Computed values

| Compound | Space group | Case | Method | Remark | Result |
|---|---|---|---|---|---|
| AgHgSI | Pmma, #51 | Se_I defect (6-fold site), substituted fraction x = 1/8 | GGA-PBEsol | - | calculated max. energy gap near E_F 0.912 eV; calculated HOMO-LUMO energy gap ΔE_HL 0.000 eV |
| La2OSe2 | Ibam, #72 | - | HSE | - | calculated max. energy gap near E_F 1.444 eV; calculated HOMO-LUMO energy gap ΔE_HL 1.444 eV |
| SeO2 (selenium(IV) oxide) | P212121, #19 | S_Se defect, substituted fraction x = 1/8 | DFT-LDA | - | calculated max. energy gap near E_F 3.039 eV; calculated HOMO-LUMO energy gap ΔE_HL 3.039 eV |
| Cu2As2ClF9 | P1, #1 | two solute atoms far from each other | r²SCAN+D3(BJ) | not the ground state | calculated max. energy gap near E_F 2.194 eV; calculated HOMO-LUMO energy gap ΔE_HL 1.278 eV |
| ZnAl2Te4 | P-42m | - | HISS | - | calculated max. energy gap near E_F 2.565 eV; calculated HOMO-LUMO energy gap ΔE_HL 2.565 eV |
| Cd3Ga2HfO8 | Cm, #8 | - | r²SCAN | - | calculated max. energy gap near E_F 1.668 eV; calculated HOMO-LUMO energy gap ΔE_HL 1.668 eV |
| LuScTa2O8 | P2, #3 | V_O^× defect (next to 1 Lu, 1 Sc and 1 Ta), 24 atoms/cell | GGA-PBEsol | - | calculated max. energy gap near E_F 2.792 eV; calculated HOMO-LUMO energy gap ΔE_HL 0.832 eV |
| AlPSSe3 | P1, #1 | Sb_S defect, substituted fraction x = 1/8 | r²SCAN0 | - | calculated max. energy gap near E_F 2.480 eV; calculated HOMO-LUMO energy gap ΔE_HL 2.480 eV; net magnetic moment of the simulation cell (spin only) 1 μ_B; maximum local spin moment 0.326 μ_B |